We ran r2SCAN+rVV10 on V(CN2)F (Cmcm) and found that its bulk modulus divided by modulus of rigidity is 1.46, its longitudinal sound velocity vL is 5.20 km s⁻¹, its shear-wave speed cs is 3.11 km s⁻¹, its average elastic wave velocity vm is 3.44 km s⁻¹, its TD is 466 K and its minimum phonon thermal conductivity is 1.3 W/(m K).
When Sc4Ru2PdIn (R-3m) is calculated with DFT-r2SCAN (remark: metallic, and in good metals electrons carry most of the heat), the bulk modulus divided by modulus of rigidity is 2.91, the longitudinal sound velocity vL is 5.11 km s⁻¹, the shear-wave speed cs is 2.48 km s⁻¹, the average elastic wave velocity vm is 2.79 km s⁻¹, the TD is 317 K and the minimum phonon thermal conductivity is 0.82 W/(m K).
When YTiNi2 (P4/mmm) is calculated with DFT-r2SCAN (remark: metallic, and in good metals electrons carry most of the heat), the bulk modulus divided by modulus of rigidity is 2.68, the longitudinal sound velocity vL is 5.23 km s⁻¹, the shear-wave speed cs is 2.61 km s⁻¹, the average elastic wave velocity vm is 2.93 km s⁻¹, the TD is 346 K and the minimum phonon thermal conductivity is 0.91 W/(m K).
We ran r2SCAN+rVV10 on AgBS2 (C2/c) and found that its bulk modulus divided by modulus of rigidity is 1.91, its longitudinal sound velocity vL is 3.86 km s⁻¹, its shear-wave speed cs is 2.14 km s⁻¹, its average elastic wave velocity vm is 2.39 km s⁻¹, its TD is 269 K and its minimum phonon thermal conductivity is 0.65 W/(m K).
We ran r2SCAN+rVV10 on FeTaTe2 (Cm) and found that its bulk modulus divided by modulus of rigidity is 2.12, its longitudinal sound velocity vL is 2.99 km s⁻¹, its shear-wave speed cs is 1.61 km s⁻¹, its average elastic wave velocity vm is 1.79 km s⁻¹, its TD is 184 K and its minimum phonon thermal conductivity is 0.41 W/(m K).
We ran DFT-r2SCAN on orthorhombic BeSiN2 (Pna21) and found that its bulk modulus divided by modulus of rigidity is 1.25, its longitudinal sound velocity vL is 12.2 km s⁻¹, its shear-wave speed cs is 7.61 km s⁻¹, its average elastic wave velocity vm is 8.39 km s⁻¹, its TD is 1232 K and its minimum phonon thermal conductivity is 3.7 W/(m K).
We ran r2SCAN+U on NaFe2Mo3O12 (P-1) and found that its bulk modulus divided by modulus of rigidity is 2.07, its longitudinal sound velocity vL is 4.34 km s⁻¹, its shear-wave speed cs is 2.35 km s⁻¹, its average elastic wave velocity vm is 2.62 km s⁻¹, its TD is 321 K and its minimum phonon thermal conductivity is 0.85 W/(m K).
We ran r2SCAN+U on NaMnGe2O6 (C2/c) and found that its bulk modulus divided by modulus of rigidity is 1.95, its longitudinal sound velocity vL is 5.85 km s⁻¹, its shear-wave speed cs is 3.23 km s⁻¹, its average elastic wave velocity vm is 3.60 km s⁻¹, its TD is 473 K and its minimum phonon thermal conductivity is 1.3 W/(m K).
We ran DFT-r2SCAN on Ni9IrZn2 (P4/mmm) (remark: metallic, and in good metals electrons carry most of the heat) and found that its bulk modulus divided by modulus of rigidity is 2.21, its longitudinal sound velocity vL is 5.60 km s⁻¹, its shear-wave speed cs is 2.97 km s⁻¹, its average elastic wave velocity vm is 3.32 km s⁻¹, its TD is 442 K and its minimum phonon thermal conductivity is 1.3 W/(m K).
When Ga2TaSbO8 (Cmmm) is calculated with DFT-r2SCAN, the bulk modulus divided by modulus of rigidity is 1.97, the longitudinal sound velocity vL is 7.07 km s⁻¹, the shear-wave speed cs is 3.89 km s⁻¹, the average elastic wave velocity vm is 4.33 km s⁻¹, the TD is 583 K and the minimum phonon thermal conductivity is 1.7 W/(m K).
When BaCu2BiSb (P4/nmm) is calculated with r2SCAN+rVV10 (remark: metallic, and in good metals electrons carry most of the heat), the bulk modulus divided by modulus of rigidity is 2.20, the longitudinal sound velocity vL is 3.52 km s⁻¹, the shear-wave speed cs is 1.87 km s⁻¹, the average elastic wave velocity vm is 2.09 km s⁻¹, the TD is 215 K and the minimum phonon thermal conductivity is 0.48 W/(m K).
When NdCuSe2 (P21/c) is calculated with DFT-r2SCAN, the bulk modulus divided by modulus of rigidity is 1.96, the longitudinal sound velocity vL is 4.11 km s⁻¹, the shear-wave speed cs is 2.26 km s⁻¹, the average elastic wave velocity vm is 2.52 km s⁻¹, the TD is 266 K and the minimum phonon thermal conductivity is 0.60 W/(m K).
We ran DFT-r2SCAN on HfMn5Al7 (Imm2) (remark: metallic, and in good metals electrons carry most of the heat) and found that its bulk modulus divided by modulus of rigidity is 1.25, its longitudinal sound velocity vL is 6.14 km s⁻¹, its shear-wave speed cs is 3.82 km s⁻¹, its average elastic wave velocity vm is 4.21 km s⁻¹, its TD is 513 K and its minimum phonon thermal conductivity is 1.3 W/(m K).
We ran DFT-r2SCAN on La6AgAu (I4/mmm) (remark: metallic, and in good metals electrons carry most of the heat) and found that its bulk modulus divided by modulus of rigidity is 1.89, its longitudinal sound velocity vL is 3.01 km s⁻¹, its shear-wave speed cs is 1.67 km s⁻¹, its average elastic wave velocity vm is 1.86 km s⁻¹, its TD is 173 K and its minimum phonon thermal conductivity is 0.34 W/(m K).
When YCuW2O8 (P-1) is calculated with DFT-r2SCAN, the bulk modulus divided by modulus of rigidity is 1.98, the longitudinal sound velocity vL is 4.84 km s⁻¹, the shear-wave speed cs is 2.66 km s⁻¹, the average elastic wave velocity vm is 2.97 km s⁻¹, the TD is 377 K and the minimum phonon thermal conductivity is 1.0 W/(m K).
We ran DFT-r2SCAN on Hf4AuInN2 (P-6m2) (remark: metallic, and in good metals electrons carry most of the heat) and found that its bulk modulus divided by modulus of rigidity is 1.78, its longitudinal sound velocity vL is 4.73 km s⁻¹, its shear-wave speed cs is 2.68 km s⁻¹, its average elastic wave velocity vm is 2.98 km s⁻¹, its TD is 350 K and its minimum phonon thermal conductivity is 0.87 W/(m K).
When K2MnS2 (Ibam) is calculated with r2SCAN+rVV10, the bulk modulus divided by modulus of rigidity is 2.48, the longitudinal sound velocity vL is 4.32 km s⁻¹, the shear-wave speed cs is 2.21 km s⁻¹, the average elastic wave velocity vm is 2.48 km s⁻¹, the TD is 249 K and the minimum phonon thermal conductivity is 0.55 W/(m K).
We ran r2SCAN+rVV10 on Sr4LaSe5 (I4/mmm) (remark: metallic, and in good metals electrons carry most of the heat) and found that its bulk modulus divided by modulus of rigidity is 1.59, its longitudinal sound velocity vL is 4.40 km s⁻¹, its shear-wave speed cs is 2.58 km s⁻¹, its average elastic wave velocity vm is 2.86 km s⁻¹, its TD is 274 K and its minimum phonon thermal conductivity is 0.55 W/(m K).
When CuSeO3 (copper selenite) (Pbca) is calculated with DFT-r2SCAN, the bulk modulus divided by modulus of rigidity is 1.95, the longitudinal sound velocity vL is 4.65 km s⁻¹, the shear-wave speed cs is 2.57 km s⁻¹, the average elastic wave velocity vm is 2.86 km s⁻¹, the TD is 363 K and the minimum phonon thermal conductivity is 0.99 W/(m K).
When VPt12Zn3 (P4/mmm) is calculated with DFT-r2SCAN (remark: metallic, and in good metals electrons carry most of the heat), the bulk modulus divided by modulus of rigidity is 2.67, the longitudinal sound velocity vL is 4.45 km s⁻¹, the shear-wave speed cs is 2.22 km s⁻¹, the average elastic wave velocity vm is 2.49 km s⁻¹, the TD is 303 K and the minimum phonon thermal conductivity is 0.82 W/(m K).
When Y3Mg3AgZn2 (P-62m) is calculated with DFT-r2SCAN (remark: metallic, and in good metals electrons carry most of the heat), the bulk modulus divided by modulus of rigidity is 2.06, the longitudinal sound velocity vL is 4.61 km s⁻¹, the shear-wave speed cs is 2.50 km s⁻¹, the average elastic wave velocity vm is 2.79 km s⁻¹, the TD is 292 K and the minimum phonon thermal conductivity is 0.66 W/(m K).
When Sc5Co4Ir (P4/mmm) is calculated with DFT-r2SCAN (remark: metallic, and in good metals electrons carry most of the heat), the bulk modulus divided by modulus of rigidity is 1.60, the longitudinal sound velocity vL is 5.49 km s⁻¹, the shear-wave speed cs is 3.21 km s⁻¹, the average elastic wave velocity vm is 3.56 km s⁻¹, the TD is 423 K and the minimum phonon thermal conductivity is 1.1 W/(m K).
When Zr2Ni2InSb (I-42d) is calculated with DFT-r2SCAN, the bulk modulus divided by modulus of rigidity is 1.68, the longitudinal sound velocity vL is 5.46 km s⁻¹, the shear-wave speed cs is 3.15 km s⁻¹, the average elastic wave velocity vm is 3.49 km s⁻¹, the TD is 390 K and the minimum phonon thermal conductivity is 0.92 W/(m K).
We ran r2SCAN+rVV10 on Bi2Te (P-3m1) and found that its bulk modulus divided by modulus of rigidity is 1.78, its longitudinal sound velocity vL is 2.67 km s⁻¹, its shear-wave speed cs is 1.51 km s⁻¹, its average elastic wave velocity vm is 1.68 km s⁻¹, its TD is 153 K and its minimum phonon thermal conductivity is 0.30 W/(m K).